Computed values

When orthorhombic Ti3VRu2Si4 [Amm2, no. 38] (+3% strain applied along the [010] axis) is calculated with r²SCAN, the calculated energy band gap is 0.00 eV. When tetragonal Na4WO5 [I4, no. 79] is calculated with AM05, the calculated energy band gap is 3.54 eV. When monoclinic Fe2Mn [C2/m, no. 12] (+3% uniaxial deformation along [010], cell otherwise fixed) is calculated with HSE, the calculated energy band gap is 0.00 eV. When monoclinic In2Al4AsPSb4 [Cm, no. 8] (+1.12% [001]/[010] shear strain) is calculated with HSE, the calculated energy band gap is 0.30 eV. When monoclinic Ta8Nb3 [C2/m, no. 12] is calculated with SOGGA, the calculated energy band gap is 0.00 eV. We ran r²SCAN on tetragonal LaY2Co2B2P3 [I4/mmm, no. 139] and found that its calculated energy band gap is 0.00 eV. We ran r2SCAN+D3(BJ) on hexagonal cadmium selenide [P6_3/mmc, no. 194] (NiAs-type starting geometry) and found that its calculated energy band gap is 0.59 eV. When CdSe (phase not stated) is measured, the band gap is 1.74 eV (bulk material). We ran rev-vdW-DF2 on monoclinic RuSe4 [C2/m, no. 12] (+1.5% (001) biaxial strain) and found that its calculated energy band gap is 0.00 eV.